Simulation summary

According to r2SCAN, the (1 2 0) surface plane of Sr3YCu8O16 (space group P-4, tetragonal) has a surface energy σ of 1.16 J/m2.